Simulation summary

## α-cristobalite SiO$_2$(101) slab with single (Q3) silanols at a coverage of 4.9 nm⁻², C atom (in C7H19HfN2O; bonded to 3 H and N; 3.1 Å above the adsorbate-free surface's top heavy atom) of the adsorbed product of the step O-Hf(NEtMe)3* + MeOH → O-Hf(NEtMe)2(OMe)* + HNEtMe (earlier: Hf(NEtMe)4 binds at O-H and loses NEtMe as HNEtMe), at a coverage of 0.61/nm²
r2SCAN+rVV10 results
remark: the product may have lower forms
r(C-H): 1.10 Å
r(C-N): 1.45 Å

## pristine ($\bar{1}$11) facet of m-HfO$_2$, C atom (bonded to H, 2 C and Hf; one of 5 alike) of intact adsorbed HfCp(NMe2)3, at a coverage of 0.76/nm²
r2SCAN+rVV10 results
r(C-H): 1.08 Å
minimum C–C bond length: 1.41 Å
max. C-C bond distance: 1.42 Å
r(C-Hf): 2.52 Å
vertical distance above the highest heavy atom of the adsorbate-free surface: 4.0 Å